Nb4N3 (I4/mmm, #139), molybdenum impurity atoms dissolved, element-rich limits at μ_i = μ_i(pure element) or where a vacancy formation energy reaches zero, other compounds neglected by PBEsol on r2SCAN geometries (remark: not checked against measurements; this route is in doubt) => activation energy for interstitial diffusion at equilibrium under Nb-rich conditions, referenced to the most stable site 9.00 eV, activation energy for interstitial diffusion at equilibrium under N-rich conditions, referenced to the most stable site 11.03 eV